First-principles data

[r²SCAN+D3(BJ)] monoclinic Ca2Bi2O7 in C2/m: theoretical minimum direct energy gap = 1.673 eV
[DFT (PBEsol)] monoclinic Fr2Na3I2Br3 in C2/m: ΘD (elastic) = 120.6 K
[PET-OMat-S (machine-learned potential)] tetragonal Na2MnI5Br in I4mm: lowest zone-center optical phonon frequency (negative if imaginary) = -27.11 cm-1
[PET-OMat-S (machine-learned potential)] monoclinic PbCd3Se2Te2 in Cm, in the unit cell of PbGe3Se2Te2: lowest zone-center optical phonon frequency (negative if imaginary) = -40.62 cm-1
[r2SCAN meta-GGA] tetragonal ordered CuIn0.5Ga0.5Te2 in I-42m, (001) plane strained biaxially by +1%: ε⊥ (normal to the (001) plane) = -1.149 %
[WC] tetragonal RuAl5 in I4/mcm, in the unit cell of CoAl5: near-Fermi-level density of states (DOS, window half-width ≈ 0.4 eV) = 0.415 states/eV per atom
[r2SCAN meta-GGA] tetragonal ScSbSe in P4/nmm: a-axis lattice constant = 3.852 Å, cell length c = 9.849 Å, mass per unit volume = 5.582 g cm⁻³, avg. NN distance rNN = 2.801 Å, shortest Sb nearest-neighbour distance = 2.963 Å, first-shell Sb bond distance (max.) = 3.043 Å
[GLLB-SC] Mg2AsN3 in Cmc21: theoretical bandgap = 4.84 eV
[B3PW91] hexagonal BaPdO3 in P63mc, uniaxial [11-20] strain of +2.4%, laterally clamped: theoretical minimum direct energy gap = 3.775 eV
[GW (G0W0@HSE06)] monoclinic ordered InP0.5Sb0.5 in Cm: theoretical bandgap = 0.58 eV
[HSE06 hybrid DFT] orthorhombic bismuth oxysulfide in Pnnm, uniaxially strained by +1% along [001]: atomic volume = 18.0 A^3/atom
[DFT (PBEsol)] rock-salt ScS in Fm-3m, +2.4% uniaxial strain along [110] (remark: without LO-TO splitting): highest Γ-point phonon frequency = 328 cm-1